DFT results

At the optB86b-vdW level, rhombohedral distrontium nitride (Sr2N) (R-3m, No. 166) shows a total magnetic moment per atom of 0.00 μB/atom.